According to r²SCAN, a (001)-oriented tetragonal La2IrRhB2N2 surface (P-4m2, #115) (7.5 Å film) has a calculated band gap of 0.00 eV. At the LDA level, the point defect In_Sn in tetragonal VPd9Sn2 (P4/mmm, #123) (1 in 4) (remark: doubtful: it includes the strain energy of another functional's geometry) shows a substitution energy of -0.02 eV. According to HSEsol, Cd5ZnTe6 (R3) has a calculated widest gap near the Fermi level of 1.478 eV and a calculated gap between filled and empty levels of 1.478 eV. According to HSE06, Cu substituting for Ni in Ru5Ni (R32) (1 in 4) has a density of states within about 0.4 eV of the Fermi level of 0.701 states/eV per atom. According to r²SCAN+rVV10, a (100)-oriented cubic Rb2MnHgCl6 surface (Fm-3m, #225) (14.4 Å film) (remark: not the ground state) has a largest spin moment on one atom of 4.477 μB. According to r²SCAN, monoclinic La2TaNbO8 (C2, #5) has an energy of formation of -3.53 eV/atom. At the PBEsol level, the point defect Al_Ga in trigonal GaGeO3 (P-31m, #162) (1 in 6) shows a substitution energy of -3.05 eV. According to MS-B86bl, rhombohedral NaMoCl6 (R-3, #148) has a density of states within about 0.4 eV of the Fermi level of 0.418 states/eV per atom, a spin polarisation near the Fermi level of 97.71 % and a largest spin moment on one atom of 0.927 μB. At the revTPSS level, the point defect Mg_Sb (site 2 of 3) in a sheet of BiSb3SeTe5 (1 in 6) shows a calculated widest gap near the Fermi level of 0.786 eV and a calculated gap between filled and empty levels of 0.000 eV. At the r²SCAN level, a (110)-oriented tetragonal LaSc5Zn4 surface (P4/mmm, #123) (4.7 Å film) shows a mean distance to the nearest neighbour of 2.807 Å, a distance between the film's outermost nuclei of 2.460 Å and a shortest distance between two atoms of 2.730 Å. At the PBEsol level, a (010)-oriented monoclinic Ge5Si surface (P21/m, #11) (6.0 Å film, hydrogen-capped) shows a calculated band gap of 1.31 eV. According to HSE06, a neutral As vacancy (site 2 of 6) in In2Ga3BAs6 (Pmm2) (24-atom cell) has a calculated gap between filled and empty levels of 0.000 eV.